{"compound": "yttrium dodecaboride (331) surface", "space_group": "Fm-3m", "method": "r2SCAN", "work function Φ [eV]": 3.90, "measured": "YB12 (Fm-3m): work function 4.59 eV (298 K)"}
{"compound": "CaGd4O7", "space_group": "P-1", "method": "r2SCAN", "B0 [GPa]": 132}
{"compound": "HfMoN (001) surface", "space_group": "P4/nmm", "method": "r2SCAN+rVV10", "γ_surf [J/m2]": 1.90}
{"compound": "Y10Ga3Si3", "space_group": "P-62m", "method": "r2SCAN+rVV10", "largest atomic magnetic moment [μ_B]": 0.05, "magnetization [T]": 0.01, "abs(P(EF)) [%]": 10}
{"compound": "beta-molybdenum monoboride (111) surface", "method": "the study of adsorption in HSE06+D4 (starting from r2SCAN's structures)", "HSE06-D4 adsorption energy of CO [eV]": -1.67}
{"compound": "SmGd3Al4O12", "space_group": "Pm", "method": "r2SCAN", "remark": "4f moments left out; the magnetic order is undecided", "magnetic moment per atom [μB/atom]": 0.35}
{"compound": "Pd15VSe32", "space_group": "P-1", "method": "r2SCAN", "mass density [g/cm^3]": 6.87, "decomposition energy (negative if stable) [meV per atom]": 28, "crystal binding energy relative to isolated atoms [eV atom⁻¹]": 3.39, "total density of states (TDOS) at EF [per eV per atom]": 0.00}
{"compound": "V3Cr4", "space_group": "R3m", "system": "without spin polarization", "method": "r2SCAN", "shear modulus G [GPa]": 75.3, "E [GPa]": 205}
{"compound": "Co8Si (301) surface", "space_group": "I4/mmm", "method": "r2SCAN", "hydrogen adsorption energy calculated with the r²SCAN functional [eV]": -0.664, "ΔE_ads(CO) at the r²SCAN level [eV]": -1.85, "E_ads(H) − E_ads(CO) (r²SCAN) [eV]": 1.18}
{"compound": "TiTaAl6 (112) surface", "space_group": "P4/mmm", "method": "r2SCAN", "γ_surf [J/m2]": 1.74}
{"compound": "YNi2In", "space_group": "Pmma", "system": "neutral Ni vacancy", "method": "r2SCAN", "total magnetic moment change ΔM upon vacancy formation [μ_B]": 0.00}
{"compound": "chalcopyrite cadmium germanium arsenide (103) surface", "method": "r2SCAN", "γ_surf [J/m2]": 0.62}
{"compound": "LaCuW2O8", "space_group": "P-1", "method": "r2SCAN", "mass density [g/cm^3]": 7.10, "decomposition energy (negative if stable) [meV per atom]": 11, "crystal binding energy relative to isolated atoms [eV atom⁻¹]": 6.33}
{"compound": "Ho5Tl4", "space_group": "P63/mcm", "method": "r2SCAN", "remark": "4f moments left out; the magnetic order is undecided", "magnetic moment per atom [μB/atom]": 0.05}
{"compound": "Zr3AsTe3", "space_group": "P21/m", "method": "r2SCAN+rVV10", "magnetic moment per atom [μB/atom]": 0.00}
{"compound": "Zr5Ga3C (11-21) surface", "space_group": "P63/mcm", "method": "r2SCAN", "γ_surf [J/m2]": 1.97}
{"compound": "BaSr7Rh8Te8O48", "space_group": "C2", "method": "r2SCAN", "average volume per atom [A^3/atom]": 14.2}
{"compound": "Sr6Nb2O11 (-111) surface", "space_group": "P1", "method": "r2SCAN", "remark": "perhaps lowered by a distortion", "γ_surf [J/m2]": 1.04}
{"compound": "FeCo4Ga3", "space_group": "P4/mmm", "system": "(110) surface", "method": "r2SCAN", "γ_surf [J/m2]": 1.80}
{"compound": "ZnAlSbTe (11-22) surface", "space_group": "P3m1", "method": "r2SCAN+rVV10", "γ_surf [J/m2]": 0.69}
{"compound": "ZnSc3N2", "space_group": "P63/mmc", "system": "(0001) surface", "method": "r2SCAN", "γ_surf [J/m2]": 1.31}
{"compound": "ilmenite-type zinc metatitanate", "space_group": "R-3", "system": "native O interstitial (O(i))", "method": "the study of a defect (r2SCAN, against HSE06's band edges)", "E_f(defect) at EF = (EV + EC)/2 for the most favorable chemical potentials [eV]": 3.05, "energy to form the interstitial from its elemental reservoir at a mid-gap Fermi level [eV]": 1.95}
{"compound": "Y2ZrN (105) surface", "space_group": "Immm", "method": "r2SCAN+rVV10", "γ_surf [J/m2]": 1.41}
{"compound": "Cs4BaCl6", "space_group": "R-3c", "method": "r2SCAN+rVV10", "calculated bandgap [eV]": 5.58}